CaY2O4 (Fd-3m, No. 227) / r2SCAN-L / volume per atom: 15.7 Å^3/atom
Ba3Ga2Ge2 (Immm, No. 71), (001)-plane biaxial strain: +1.2% / r2SCAN / lattice parameter along the a axis: 4.388 Å / b: 5.147 Å / c: 19.64 Å / theoretical density: 5.215 g/cm^3 / average nearest-neighbor distance: 2.957 Å / min. Ge–1NN distance: 2.608 Å